Calculated properties

r2SCAN meta-GGA gives the calcium lead tin sulfide CaPb2SnS4 (P2/m, monoclinic) an average distance d_avg from S to the 6 nearest atoms of 2.940 Å.
HSEsol gives neutral Pb on the Sn site (Pb_{Sn}) in a sheet of lead tin selenide PbSnSe2 (36-atom supercell) (remark: doubtful) an electron affinity of 4.84 eV.
r2SCAN meta-GGA gives the (10-10) surface of Ti3W3Al2 (R32) (8.2 Å film) a DOS within ~0.2 eV of E_F of 0.870 states/eV per atom.
DFT-LDA predicts that a neutral Ge vacancy (V_{Ge}) (site 5 of 5) in tin germanide SnGe11 (P31m, trigonal) (supercell of 36 atoms, under germanium-rich conditions) (remark: doubtful: it includes the strain energy of another functional's geometry) has an E_form of 2.47 eV.
r2SCAN meta-GGA predicts that Bi substituting for Se (next to 1 Y) in Ba2YInSe5 (P21) (1 in 20) has a total spin moment per cell of 1 μ_B and a max. atomic spin moment m_s of 0.406 μ_B.
HSE06 hybrid DFT predicts that Ga2Al2B3P7 (Cm, monoclinic) has a theoretical width of the largest electronic gap close to E_F of 1.346 eV and a theoretical energy gap between occupied and unoccupied states of 1.346 eV.
HSE06 hybrid DFT gives ZrRuNiIn (F-43m) (remark: doubtful: it includes the strain energy of another functional's geometry) a formation energy from the elements of -0.46 eV/atom.
HSE06 hybrid DFT predicts that ordered Cs0.5K0.5MgAs (P4mm, tetragonal) has an atomic volume of 29.8 Å³/atom.
DFT (PBEsol) gives Hf2Nb2CN3 (P2/m, monoclinic) an atomic volume of 11.1 Å³/atom.
HSE06 hybrid DFT predicts that a Ti2GeO6(001) slab (P42/mnm, tetragonal) (13.2-Å-thick slab) has an ionisation energy of 6.87 eV.
HSE06+D3 gives Bi4S2TeSeCl4 (Cm) a theoretical band gap of 1.81 eV.
SevenNet-l3i5 (machine-learned potential) gives a neutral In vacancy (site 3 of 4) in Au3Ag5In4 (P3m1) (48-atom cell, from the pure elements) an E_form of 0.07 eV.